Relaxed structures from a DFT study of these cases:
- Mo(CO)6 adsorbed on a full inhibitor layer of bis(dimethylamino)dimethylsilane (bound by SiMe2(NMe2)2 → SiC4H12N* + C2H6N*; 1.1 per nm²) on bare TiN(100)
- the reaction [C2H6N]* + Mo(CO)6 → [C2H6N]Mo(CO)5* + CO at a full inhibitor layer of bis(dimethylamino)dimethylsilane (bound by SiMe2(NMe2)2 → SiC4H12N* + C2H6N*; 1.1 per nm²) on bare TiN(100)
- the reaction Mo(CO)6 → Mo(CO)5* + CO* at a full inhibitor layer of bis(dimethylamino)dimethylsilane (bound by SiMe2(NMe2)2 → SiC4H12N* + C2H6N*; 1.1 per nm²) on bare TiN(100)
- Mo(CO)6 adsorbed on a full inhibitor layer of bis(dimethylamino)dimethylsilane (bound by SiMe2(NMe2)2 → SiC4H12N* + C2H6N*; 1.1 per nm²), less one molecule per cell, on bare TiN(100)
- the reaction Mo(CO)6 → Mo(CO)5* + CO* at a full inhibitor layer of bis(dimethylamino)dimethylsilane (bound by SiMe2(NMe2)2 → SiC4H12N* + C2H6N*; 1.1 per nm²), less one molecule per cell, on bare TiN(100)

They can include metastable forms and reference structures, such as a clean host or a free molecule. Learned potentials proposed many of the starting structures, and made any amorphous part.

A slab (C18H36MoN84O6Si2Ti80), relaxed in r2SCAN+rVV10 with the first 80 atoms held:
227
Lattice="13.3585 0 0 0 13.3585 0 0 0 27.5" pbc="T T F"
N 0 0 6
N 6.679 0 6
Ti 4.676 0.668 6
Ti 11.355 0.668 6
N 2.672 1.336 6
N 9.351 1.336 6
Ti 0.668 2.004 6
Ti 7.347 2.004 6
N 5.343 2.672 6
N 12.023 2.672 6
Ti 3.34 3.34 6
Ti 10.019 3.34 6
N 1.336 4.008 6
N 8.015 4.008 6
Ti 6.011 4.676 6
Ti 12.691 4.676 6
N 4.008 5.343 6
N 10.687 5.343 6
Ti 2.004 6.011 6
Ti 8.683 6.011 6
N 0 6.679 6
N 6.679 6.679 6
Ti 4.676 7.347 6
Ti 11.355 7.347 6
N 2.672 8.015 6
N 9.351 8.015 6
Ti 0.668 8.683 6
Ti 7.347 8.683 6
N 5.343 9.351 6
N 12.023 9.351 6
Ti 3.34 10.019 6
Ti 10.019 10.019 6
N 1.336 10.687 6
N 8.015 10.687 6
Ti 6.011 11.355 6
Ti 12.691 11.355 6
N 4.008 12.023 6
N 10.687 12.023 6
Ti 2.004 12.691 6
Ti 8.683 12.691 6
Ti 0 0 8.112
Ti 6.679 0 8.112
N 4.676 0.668 8.112
N 11.355 0.668 8.112
Ti 2.672 1.336 8.112
Ti 9.351 1.336 8.112
N 0.668 2.004 8.112
N 7.347 2.004 8.112
Ti 5.343 2.672 8.112
Ti 12.023 2.672 8.112
N 3.34 3.34 8.112
N 10.019 3.34 8.112
Ti 1.336 4.008 8.112
Ti 8.015 4.008 8.112
N 6.011 4.676 8.112
N 12.691 4.676 8.112
Ti 4.008 5.343 8.112
Ti 10.687 5.343 8.112
N 2.004 6.011 8.112
N 8.683 6.011 8.112
Ti 0 6.679 8.112
Ti 6.679 6.679 8.112
N 4.676 7.347 8.112
N 11.355 7.347 8.112
Ti 2.672 8.015 8.112
Ti 9.351 8.015 8.112
N 0.668 8.683 8.112
N 7.347 8.683 8.112
Ti 5.343 9.351 8.112
Ti 12.023 9.351 8.112
N 3.34 10.019 8.112
N 10.019 10.019 8.112
Ti 1.336 10.687 8.112
Ti 8.015 10.687 8.112
N 6.011 11.355 8.112
N 12.691 11.355 8.112
Ti 4.008 12.023 8.112
Ti 10.687 12.023 8.112
N 2.004 12.691 8.112
N 8.683 12.691 8.112
Ti 4.697 0.666 10.226
Ti 11.393 0.658 10.206
N 2.678 1.33 10.239
N 9.363 1.338 10.234
Ti 0.662 1.978 10.217
Ti 7.33 1.992 10.223
N 5.34 2.671 10.225
N 12.024 2.672 10.235
Ti 3.336 3.327 10.227
Ti 10.025 3.358 10.225
N 1.332 4.002 10.243
N 8.014 4.009 10.227
Ti 6.005 4.67 10.218
Ti 12.681 4.686 10.244
N 10.69 5.344 10.238
N 4.005 5.35 10.234
Ti 2.002 6.019 10.228
Ti 8.711 6.022 10.224
N -0.001 6.679 10.237
N 6.675 6.68 10.236
Ti 11.349 7.332 10.227
Ti 4.666 7.381 10.211
N 2.67 8.015 10.232
N 9.34 8.021 10.231
Ti 0.672 8.674 10.226
Ti 7.309 8.696 10.227
N 12.027 9.356 10.238
Ti 3.377 9.999 10.239
Ti 10.021 10.008 10.218
N 1.346 10.683 10.24
N 8.016 10.687 10.233
Ti 6.007 11.346 10.229
Ti 12.702 11.383 10.208
N 4.004 12.023 10.248
N 10.683 12.025 10.236
Ti 1.98 12.701 10.213
Ti 8.663 12.7 10.224
N 6.678 13.353 10.235
N 0.003 -0.001 10.252
N 5.343 9.355 10.264
Ti 2.585 1.356 12.225
Ti 9.367 1.365 12.216
Ti 12.049 2.655 12.225
Ti 5.37 2.774 12.233
Ti 8.013 4.012 12.208
Ti 3.98 5.347 12.215
Ti 0.088 6.651 12.231
Ti 6.66 6.654 12.219
Ti 9.268 8.061 12.221
Ti 12.047 9.435 12.214
Ti 1.328 10.689 12.22
Ti 8.015 10.688 12.22
Ti 3.986 11.936 12.228
Ti 10.668 12.034 12.222
N 11.349 0.67 12.347
Ti 1.344 4.003 12.27
Ti 10.635 5.23 12.314
N 4.677 7.324 12.327
Ti 2.676 8.045 12.285
N 6.012 11.366 12.336
N 2.022 12.681 12.342
Ti 6.81 13.343 12.3
N 0.667 2.002 12.354
N 7.351 2.014 12.354
N 3.345 3.333 12.364
N 10.017 3.319 12.398
N 6.008 4.691 12.377
N 12.689 4.679 12.379
N 2.006 6.006 12.36
N 8.673 6.022 12.355
N 0.65 8.691 12.367
N 7.344 8.684 12.391
N 3.341 10.026 12.393
N 10.022 10.024 12.374
N 12.684 11.344 12.362
N 8.711 12.692 12.389
Ti -0.001 13.331 12.535
Ti 5.365 9.332 12.603
N 4.668 0.666 12.667
N 11.35 7.37 12.668
Si 5.005 0.758 14.367
Si 11.234 7.134 14.379
H 5.666 3.261 14.497
O 2.604 7.812 14.509
N 0.027 13.312 14.511
N 6.66 0.11 14.621
N 5.349 9.288 14.598
O 1.506 3.963 14.659
N 10.617 5.473 14.654
H 9.09 8.48 14.734
H 12.807 1.939 14.773
H 7.605 1.999 14.81
H 8.592 6.07 14.833
H 7.058 8.081 14.796
H 6.152 11.417 14.765
H 0.98 11.459 14.76
H 12.493 4.519 14.864
H 0.28 6.566 14.868
H 3.483 10.184 14.942
H 8.663 0.593 15.022
C 5.054 2.511 15.016
H 8.885 4.34 15.039
H 4.041 2.907 15.076
H 13.301 8.276 15.127
H 7.849 11.8 15.069
H 3.497 12.229 15.074
C 7.663 0.998 15.227
H 11.085 3.503 15.195
C 9.282 5.343 15.25
C 12.884 7.272 15.234
C 10.071 8.349 15.203
H 10.533 9.34 15.224
C 6.817 12.141 15.228
H 2.76 0.443 15.275
C 12.749 0.978 15.293
C 11.506 4.507 15.316
C 0.27 12.12 15.277
C 2.173 4.521 15.434
C 2.793 7.126 15.425
C 6.413 8.723 15.397
C 3.705 13.253 15.381
H 11.68 0.77 15.494
C 4.359 9.84 15.493
H 12.712 11.525 15.456
O 6.127 5.492 15.579
H 7.053 9.496 15.862
H 5.46 2.477 16.033
C 5.044 5.514 15.958
H 4.753 10.674 16.093
H 9.879 8.037 16.235
H 6.012 8.121 16.226
H 4.019 9.092 16.227
H 7.543 1.049 16.317
H 13.241 1.111 16.271
H 9.319 5.462 16.34
H 12.759 7.063 16.3
H 6.644 12.175 16.312
H 0.708 12.348 16.261
H 11.592 4.71 16.392
H 3.97 13.235 16.443
Mo 3.173 5.657 16.789
C 1.41 5.869 17.825
C 3.623 4 17.919
C 4.011 6.932 18.186
O 0.453 5.963 18.448
O 3.887 3.053 18.509
O 4.45 7.625 18.984

A slab (C18H36MoN84O6Si2Ti80), relaxed in r2SCAN+rVV10 with the first 80 atoms held:
227
Lattice="13.3585 0 0 0 13.3585 0 0 0 27.5" pbc="T T F"
N 0 0 6
N 6.679 0 6
Ti 4.676 0.668 6
Ti 11.355 0.668 6
N 2.672 1.336 6
N 9.351 1.336 6
Ti 0.668 2.004 6
Ti 7.347 2.004 6
N 5.343 2.672 6
N 12.023 2.672 6
Ti 3.34 3.34 6
Ti 10.019 3.34 6
N 1.336 4.008 6
N 8.015 4.008 6
Ti 6.011 4.676 6
Ti 12.691 4.676 6
N 4.008 5.343 6
N 10.687 5.343 6
Ti 2.004 6.011 6
Ti 8.683 6.011 6
N 0 6.679 6
N 6.679 6.679 6
Ti 4.676 7.347 6
Ti 11.355 7.347 6
N 2.672 8.015 6
N 9.351 8.015 6
Ti 0.668 8.683 6
Ti 7.347 8.683 6
N 5.343 9.351 6
N 12.023 9.351 6
Ti 3.34 10.019 6
Ti 10.019 10.019 6
N 1.336 10.687 6
N 8.015 10.687 6
Ti 6.011 11.355 6
Ti 12.691 11.355 6
N 4.008 12.023 6
N 10.687 12.023 6
Ti 2.004 12.691 6
Ti 8.683 12.691 6
Ti 0 0 8.112
Ti 6.679 0 8.112
N 4.676 0.668 8.112
N 11.355 0.668 8.112
Ti 2.672 1.336 8.112
Ti 9.351 1.336 8.112
N 0.668 2.004 8.112
N 7.347 2.004 8.112
Ti 5.343 2.672 8.112
Ti 12.023 2.672 8.112
N 3.34 3.34 8.112
N 10.019 3.34 8.112
Ti 1.336 4.008 8.112
Ti 8.015 4.008 8.112
N 6.011 4.676 8.112
N 12.691 4.676 8.112
Ti 4.008 5.343 8.112
Ti 10.687 5.343 8.112
N 2.004 6.011 8.112
N 8.683 6.011 8.112
Ti 0 6.679 8.112
Ti 6.679 6.679 8.112
N 4.676 7.347 8.112
N 11.355 7.347 8.112
Ti 2.672 8.015 8.112
Ti 9.351 8.015 8.112
N 0.668 8.683 8.112
N 7.347 8.683 8.112
Ti 5.343 9.351 8.112
Ti 12.023 9.351 8.112
N 3.34 10.019 8.112
N 10.019 10.019 8.112
Ti 1.336 10.687 8.112
Ti 8.015 10.687 8.112
N 6.011 11.355 8.112
N 12.691 11.355 8.112
Ti 4.008 12.023 8.112
Ti 10.687 12.023 8.112
N 2.004 12.691 8.112
N 8.683 12.691 8.112
Ti 4.699 0.671 10.226
Ti 11.393 0.658 10.205
N 2.678 1.33 10.238
N 9.363 1.338 10.234
Ti 0.661 1.975 10.216
Ti 7.33 1.991 10.222
N 5.34 2.673 10.225
N 12.024 2.672 10.235
Ti 3.334 3.329 10.226
Ti 10.025 3.358 10.226
N 1.333 4.005 10.244
N 8.014 4.01 10.225
Ti 6.004 4.671 10.217
Ti 12.684 4.685 10.242
N 10.691 5.343 10.238
N 4.004 5.352 10.244
Ti 2.006 6.036 10.248
Ti 8.713 6.022 10.22
N 0 6.679 10.246
N 6.673 6.681 10.235
Ti 11.349 7.331 10.232
Ti 4.651 7.386 10.23
N 2.669 8.017 10.208
N 9.339 8.021 10.229
Ti 0.689 8.668 10.241
Ti 7.309 8.695 10.225
N 12.029 9.355 10.239
Ti 3.373 9.984 10.246
Ti 10.017 10.01 10.215
N 1.347 10.681 10.247
N 8.015 10.687 10.233
Ti 6.007 11.347 10.229
Ti 12.702 11.382 10.208
N 10.684 12.025 10.235
Ti 1.98 12.7 10.214
Ti 8.663 12.7 10.223
N 6.678 13.352 10.234
N 5.342 9.355 10.266
N 4.003 12.019 10.251
N 0.003 13.356 10.252
Ti 2.586 1.354 12.224
Ti 9.367 1.365 12.216
Ti 12.049 2.653 12.224
Ti 5.37 2.772 12.236
Ti 8.012 4.011 12.206
Ti 3.984 5.342 12.228
Ti 0.079 6.646 12.246
Ti 6.659 6.655 12.22
Ti 9.271 8.062 12.22
Ti 12.046 9.433 12.214
Ti 1.324 10.695 12.228
Ti 8.015 10.689 12.22
Ti 3.99 11.941 12.228
Ti 10.668 12.034 12.221
N 11.349 0.67 12.346
N 0.666 1.997 12.347
N 7.353 2.015 12.35
Ti 1.346 4.003 12.283
Ti 10.632 5.229 12.315
N 8.674 6.021 12.349
N 4.708 7.322 12.318
N 6.013 11.367 12.337
N 2.022 12.682 12.342
Ti 6.81 13.345 12.301
N 3.345 3.331 12.358
N 10.016 3.318 12.396
N 6.011 4.69 12.37
N 12.687 4.676 12.378
N 1.995 5.983 12.358
Ti 2.675 8.037 12.365
N 0.625 8.7 12.355
N 7.345 8.686 12.389
N 3.352 10.047 12.383
N 10.019 10.025 12.37
N 12.684 11.345 12.362
N 8.711 12.693 12.387
Ti 13.355 13.331 12.545
Ti 5.371 9.337 12.626
N 4.672 0.667 12.662
N 11.343 7.367 12.669
Si 5.012 0.778 14.366
Si 11.212 7.128 14.384
C 2.623 7.789 14.403
H 5.691 3.284 14.472
N 0.022 13.313 14.511
N 6.669 0.125 14.614
O 1.474 3.904 14.62
N 10.594 5.466 14.647
N 5.358 9.3 14.611
H 9.06 8.474 14.715
H 12.805 1.944 14.763
H 7.611 2.016 14.805
H 8.564 6.058 14.829
H 7.045 8.064 14.814
H 6.173 11.429 14.76
H 0.973 11.457 14.76
H 12.475 4.52 14.873
H 0.258 6.571 14.892
H 8.672 0.611 15.013
C 5.072 2.537 14.987
H 8.863 4.327 15.023
H 3.494 10.204 14.952
H 4.063 2.942 15.052
H 13.265 8.277 15.146
H 7.866 11.823 15.07
H 3.484 12.269 15.086
C 7.672 1.014 15.219
H 11.067 3.497 15.187
C 9.256 5.33 15.239
C 12.852 7.27 15.248
C 10.038 8.344 15.19
H 10.501 9.334 15.215
C 6.832 12.158 15.225
H 2.771 0.497 15.28
C 12.767 0.99 15.299
C 11.483 4.502 15.315
C 0.282 12.129 15.286
C 2.101 4.514 15.399
C 6.414 8.722 15.411
C 3.707 13.292 15.386
H 11.707 0.78 15.537
O 5.972 5.553 15.5
O 2.559 7.491 15.53
C 4.378 9.88 15.504
H 12.726 11.545 15.5
C 4.896 5.56 15.915
H 7.065 9.489 15.868
H 5.474 2.509 16.006
H 4.778 10.735 16.067
H 9.837 8.033 16.22
H 6.003 8.132 16.243
H 7.552 1.065 16.309
H 13.291 1.141 16.255
H 9.293 5.441 16.33
H 12.728 7.06 16.315
H 4.052 9.153 16.261
H 6.654 12.192 16.307
H 0.749 12.37 16.253
H 11.56 4.703 16.391
H 3.972 13.283 16.448
Mo 3.059 5.555 16.813
C 3.53 3.914 17.74
C 1.288 5.624 17.83
O 3.821 2.917 18.249
C 3.887 6.737 18.297
O 0.304 5.612 18.424
O 4.34 7.361 19.145

A slab (C18H36MoN84O6Si2Ti80), relaxed in r2SCAN+rVV10 with the first 80 atoms held:
227
Lattice="13.3585 0 0 0 13.3585 0 0 0 27.5" pbc="T T F"
N 0 0 6
N 6.679 0 6
Ti 4.676 0.668 6
Ti 11.355 0.668 6
N 2.672 1.336 6
N 9.351 1.336 6
Ti 0.668 2.004 6
Ti 7.347 2.004 6
N 5.343 2.672 6
N 12.023 2.672 6
Ti 3.34 3.34 6
Ti 10.019 3.34 6
N 1.336 4.008 6
N 8.015 4.008 6
Ti 6.011 4.676 6
Ti 12.691 4.676 6
N 4.008 5.343 6
N 10.687 5.343 6
Ti 2.004 6.011 6
Ti 8.683 6.011 6
N 0 6.679 6
N 6.679 6.679 6
Ti 4.676 7.347 6
Ti 11.355 7.347 6
N 2.672 8.015 6
N 9.351 8.015 6
Ti 0.668 8.683 6
Ti 7.347 8.683 6
N 5.343 9.351 6
N 12.023 9.351 6
Ti 3.34 10.019 6
Ti 10.019 10.019 6
N 1.336 10.687 6
N 8.015 10.687 6
Ti 6.011 11.355 6
Ti 12.691 11.355 6
N 4.008 12.023 6
N 10.687 12.023 6
Ti 2.004 12.691 6
Ti 8.683 12.691 6
Ti 0 0 8.112
Ti 6.679 0 8.112
N 4.676 0.668 8.112
N 11.355 0.668 8.112
Ti 2.672 1.336 8.112
Ti 9.351 1.336 8.112
N 0.668 2.004 8.112
N 7.347 2.004 8.112
Ti 5.343 2.672 8.112
Ti 12.023 2.672 8.112
N 3.34 3.34 8.112
N 10.019 3.34 8.112
Ti 1.336 4.008 8.112
Ti 8.015 4.008 8.112
N 6.011 4.676 8.112
N 12.691 4.676 8.112
Ti 4.008 5.343 8.112
Ti 10.687 5.343 8.112
N 2.004 6.011 8.112
N 8.683 6.011 8.112
Ti 0 6.679 8.112
Ti 6.679 6.679 8.112
N 4.676 7.347 8.112
N 11.355 7.347 8.112
Ti 2.672 8.015 8.112
Ti 9.351 8.015 8.112
N 0.668 8.683 8.112
N 7.347 8.683 8.112
Ti 5.343 9.351 8.112
Ti 12.023 9.351 8.112
N 3.34 10.019 8.112
N 10.019 10.019 8.112
Ti 1.336 10.687 8.112
Ti 8.015 10.687 8.112
N 6.011 11.355 8.112
N 12.691 11.355 8.112
Ti 4.008 12.023 8.112
Ti 10.687 12.023 8.112
N 2.004 12.691 8.112
N 8.683 12.691 8.112
Ti 4.692 0.662 10.235
Ti 11.388 0.657 10.206
N 2.676 1.332 10.237
N 9.359 1.337 10.237
Ti 0.659 1.973 10.215
Ti 7.325 1.988 10.227
N 5.342 2.674 10.223
N 12.024 2.671 10.234
Ti 3.347 3.327 10.218
Ti 10.028 3.355 10.227
N 1.333 4.004 10.238
N 8.016 4.007 10.23
Ti 6.011 4.682 10.214
Ti 12.674 4.689 10.227
N 10.687 5.344 10.242
N 4.007 5.351 10.229
Ti 2.002 6.022 10.216
Ti 8.704 6.025 10.237
N 6.682 6.68 10.232
N 13.356 6.681 10.235
Ti 11.349 7.332 10.217
Ti 4.689 7.371 10.226
N 2.674 8.02 10.226
N 9.344 8.018 10.237
Ti 0.657 8.681 10.216
Ti 7.321 8.679 10.237
N 12.021 9.357 10.24
Ti 3.37 10.014 10.226
Ti 10.017 10.006 10.227
N 1.342 10.686 10.23
N 8.015 10.682 10.245
Ti 6.013 11.346 10.249
Ti 12.699 11.385 10.209
N 4.006 12.023 10.249
N 10.681 12.024 10.24
Ti 1.981 12.703 10.212
Ti 8.662 12.697 10.226
N 6.677 13.351 10.243
N 0.001 0 10.252
N 5.345 9.353 10.252
Ti 2.577 1.362 12.22
Ti 9.364 1.365 12.22
Ti 12.051 2.652 12.223
Ti 5.361 2.778 12.227
Ti 1.345 4.019 12.22
Ti 8.023 4.005 12.208
Ti 3.971 5.362 12.214
Ti 0.089 6.663 12.226
Ti 2.674 8.041 12.226
Ti 9.265 8.054 12.242
Ti 12.051 9.434 12.219
Ti 1.33 10.687 12.21
Ti 8.007 10.678 12.242
Ti 3.983 11.939 12.233
Ti 10.664 12.034 12.226
N 11.348 0.668 12.347
N 6.004 4.674 12.344
Ti 10.662 5.224 12.321
Ti 6.68 6.64 12.275
N 2.019 12.683 12.34
Ti 6.798 13.331 12.318
N 0.668 2.012 12.368
N 7.347 2.015 12.357
N 3.33 3.343 12.367
N 10.025 3.316 12.402
N 12.705 4.677 12.361
N 2.003 6.021 12.377
N 8.694 6.009 12.358
N 4.658 7.325 12.358
N 0.663 8.692 12.378
N 7.348 8.679 12.371
Ti 5.335 9.315 12.43
N 3.328 10.023 12.358
N 10.022 10.02 12.38
N 12.682 11.344 12.362
N 6.008 11.36 12.381
N 8.704 12.691 12.399
Ti 13.355 13.327 12.535
N 4.656 0.686 12.643
N 11.369 7.371 12.683
Si 4.941 0.819 14.351
Si 11.179 7.169 14.396
H 5.543 3.349 14.526
O 6.68 6.367 14.503
N 0.022 13.29 14.511
N 6.58 0.163 14.647
H 2.789 8.002 14.574
H 8.797 8.169 14.643
N 10.789 5.441 14.667
H 12.904 1.937 14.791
H 7.565 2.028 14.82
C 5.376 9.117 14.781
H 2.707 9.787 14.763
H 0.919 11.411 14.754
H 12.799 4.778 14.851
H 8.713 5.724 14.885
H 5.9 11.542 14.878
C 4.935 2.575 15.017
H 0.271 7.022 14.997
H 3.546 12.196 14.989
H 2.655 0.334 15.148
H 8.582 0.603 15.102
H 3.913 2.954 15.066
H 9.275 4.062 15.13
C 9.788 8.201 15.118
H 7.621 11.755 15.144
H 11.559 3.562 15.184
H 12.985 8.643 15.224
H 10.083 9.253 15.152
C 7.587 1.036 15.264
C 12.777 0.974 15.296
C 11.825 4.616 15.306
C 9.506 5.12 15.306
C 12.747 7.58 15.333
C 2.898 8.839 15.275
O 6.455 9.231 15.31
C 0.223 12.086 15.27
C 6.638 12.211 15.304
C 3.642 13.24 15.307
O 2.27 5.038 15.416
C 5.906 6.388 15.371
H 12.648 11.515 15.435
H 11.693 0.823 15.463
C 3.11 5.681 15.879
N 4.241 8.801 15.857
H 5.324 2.522 16.039
H 9.608 7.871 16.147
H 2.148 8.688 16.053
H 7.431 1.121 16.348
H 13.247 1.066 16.288
H 0.657 12.295 16.261
H 11.889 4.822 16.382
H 9.545 5.28 16.392
H 12.62 7.368 16.399
H 6.476 12.295 16.386
H 3.853 13.243 16.381
H 4.075 10.828 16.478
Mo 4.609 6.651 16.849
C 4.321 9.849 16.901
H 5.331 9.881 17.301
C 4.992 4.92 17.709
H 3.617 9.634 17.704
C 6.186 7.432 17.92
O 5.231 3.904 18.205
C 3.248 7.141 18.323
O 7.103 7.768 18.517
O 2.482 7.396 19.136

A slab (C17H36MoN84O5Si2Ti80), relaxed in r2SCAN+rVV10 with the first 80 atoms held:
225
Lattice="13.3585 0 0 0 13.3585 0 0 0 27.5" pbc="T T F"
N 0 0 6
N 6.679 0 6
Ti 4.676 0.668 6
Ti 11.355 0.668 6
N 2.672 1.336 6
N 9.351 1.336 6
Ti 0.668 2.004 6
Ti 7.347 2.004 6
N 5.343 2.672 6
N 12.023 2.672 6
Ti 3.34 3.34 6
Ti 10.019 3.34 6
N 1.336 4.008 6
N 8.015 4.008 6
Ti 6.011 4.676 6
Ti 12.691 4.676 6
N 4.008 5.343 6
N 10.687 5.343 6
Ti 2.004 6.011 6
Ti 8.683 6.011 6
N 0 6.679 6
N 6.679 6.679 6
Ti 4.676 7.347 6
Ti 11.355 7.347 6
N 2.672 8.015 6
N 9.351 8.015 6
Ti 0.668 8.683 6
Ti 7.347 8.683 6
N 5.343 9.351 6
N 12.023 9.351 6
Ti 3.34 10.019 6
Ti 10.019 10.019 6
N 1.336 10.687 6
N 8.015 10.687 6
Ti 6.011 11.355 6
Ti 12.691 11.355 6
N 4.008 12.023 6
N 10.687 12.023 6
Ti 2.004 12.691 6
Ti 8.683 12.691 6
Ti 0 0 8.112
Ti 6.679 0 8.112
N 4.676 0.668 8.112
N 11.355 0.668 8.112
Ti 2.672 1.336 8.112
Ti 9.351 1.336 8.112
N 0.668 2.004 8.112
N 7.347 2.004 8.112
Ti 5.343 2.672 8.112
Ti 12.023 2.672 8.112
N 3.34 3.34 8.112
N 10.019 3.34 8.112
Ti 1.336 4.008 8.112
Ti 8.015 4.008 8.112
N 6.011 4.676 8.112
N 12.691 4.676 8.112
Ti 4.008 5.343 8.112
Ti 10.687 5.343 8.112
N 2.004 6.011 8.112
N 8.683 6.011 8.112
Ti 0 6.679 8.112
Ti 6.679 6.679 8.112
N 4.676 7.347 8.112
N 11.355 7.347 8.112
Ti 2.672 8.015 8.112
Ti 9.351 8.015 8.112
N 0.668 8.683 8.112
N 7.347 8.683 8.112
Ti 5.343 9.351 8.112
Ti 12.023 9.351 8.112
N 3.34 10.019 8.112
N 10.019 10.019 8.112
Ti 1.336 10.687 8.112
Ti 8.015 10.687 8.112
N 6.011 11.355 8.112
N 12.691 11.355 8.112
Ti 4.008 12.023 8.112
Ti 10.687 12.023 8.112
N 2.004 12.691 8.112
N 8.683 12.691 8.112
N 6.677 -0.001 10.241
Ti 4.689 0.666 10.231
Ti 11.388 0.657 10.205
N 2.676 1.334 10.239
N 9.358 1.337 10.239
Ti 0.658 1.97 10.213
Ti 7.321 1.984 10.234
N 5.343 2.675 10.226
N 12.024 2.671 10.234
Ti 3.351 3.329 10.223
Ti 10.025 3.355 10.227
N 1.334 4.004 10.24
N 8.016 4.005 10.232
Ti 6.015 4.684 10.22
Ti 12.674 4.689 10.227
N 4.005 5.346 10.229
N 10.686 5.343 10.241
Ti 2.002 6.029 10.221
Ti 8.704 6.023 10.236
N 6.682 6.68 10.229
N 13.355 6.68 10.237
Ti 4.678 7.348 10.208
Ti 11.348 7.332 10.225
N 2.674 8.019 10.229
N 9.352 8.016 10.234
Ti 0.664 8.675 10.221
Ti 7.343 8.67 10.233
N 12.024 9.357 10.241
Ti 3.343 10.013 10.225
Ti 10.019 10.008 10.223
N 1.338 10.686 10.237
N 8.015 10.683 10.236
Ti 6.018 11.373 10.23
Ti 12.704 11.384 10.21
N 4.003 12.023 10.248
N 10.683 12.024 10.238
Ti 1.981 12.704 10.214
Ti 8.664 12.699 10.224
N 5.345 9.353 10.25
N 0.001 13.357 10.254
Ti 2.58 1.361 12.225
Ti 9.359 1.363 12.223
Ti 12.049 2.65 12.223
Ti 5.369 2.778 12.237
Ti 1.342 4.013 12.216
Ti 8.021 4.008 12.213
Ti 3.977 5.36 12.214
Ti 0.091 6.662 12.231
Ti 9.262 8.057 12.241
Ti 12.049 9.434 12.218
Ti 1.337 10.682 12.224
Ti 8.014 10.685 12.225
Ti 3.978 11.937 12.231
Ti 10.663 12.034 12.224
N 11.345 0.668 12.344
Ti 10.66 5.222 12.32
Ti 6.668 6.649 12.281
N 4.67 7.344 12.331
Ti 2.683 8.042 12.26
Ti 5.354 9.334 12.265
N 2.018 12.681 12.342
Ti 6.786 13.316 12.321
N 0.667 2.009 12.368
N 7.347 2.011 12.367
N 3.33 3.342 12.374
N 10.022 3.315 12.4
N 6.006 4.681 12.359
N 12.704 4.675 12.365
N 2.006 6.013 12.385
N 8.691 6.012 12.354
N 0.658 8.689 12.367
N 7.341 8.691 12.383
N 3.342 10.024 12.377
N 10.023 10.022 12.378
N 12.682 11.343 12.361
N 6.004 11.351 12.365
N 8.702 12.69 12.398
Ti 13.351 13.325 12.547
N 4.651 0.684 12.656
N 11.364 7.367 12.669
Si 4.939 0.84 14.365
Si 11.187 7.157 14.386
H 2.45 8.36 14.406
H 5.698 3.351 14.492
O 6.66 6.611 14.486
N 13.347 13.296 14.512
N 6.527 0.058 14.647
H 8.848 8.217 14.624
N 10.749 5.439 14.655
H 3.538 6.944 14.727
H 7.647 1.842 14.843
H 12.871 1.95 14.769
H 8.671 5.76 14.838
H 0.837 11.392 14.768
H 12.737 4.726 14.868
H 0.284 6.946 14.938
H 5.718 11.459 14.878
C 5.062 2.612 14.999
H 8.551 0.343 15.133
H 4.062 3.042 15.079
H 9.204 4.094 15.119
C 9.831 8.226 15.117
H 7.459 11.592 15.14
H 3.405 12.364 15.118
H 2.632 0.573 15.184
H 11.461 3.541 15.182
C 3.101 7.844 15.169
H 13.048 8.571 15.216
H 10.155 9.269 15.161
C 7.591 0.85 15.286
C 12.755 0.993 15.289
C 11.753 4.588 15.31
C 9.449 5.152 15.282
C 12.777 7.514 15.299
H 2.897 10.409 15.25
C 0.184 12.102 15.291
C 6.498 12.094 15.295
C 3.583 0.054 15.364
H 11.675 0.84 15.474
C 6.276 7.007 15.515
H 12.596 11.569 15.505
N 4.096 8.736 15.665
H 2.357 7.513 15.924
H 5.472 2.546 16.013
H 9.632 7.894 16.142
C 3.433 9.938 16.098
H 13.24 1.099 16.272
H 0.662 12.318 16.258
H 3.799 0.109 16.435
H 7.429 0.943 16.367
H 11.806 4.791 16.386
H 9.474 5.326 16.365
H 12.67 7.277 16.363
H 6.346 12.189 16.376
H 4.148 10.661 16.496
H 2.663 9.77 16.882
C 6.894 9.247 17.138
Mo 5.499 7.756 17.152
O 7.795 9.961 17.21
C 4.38 6.062 17.355
O 3.859 5.047 17.498
C 6.803 6.839 18.344
C 4.484 8.659 18.735
O 7.585 6.285 18.991
O 3.937 9.14 19.615
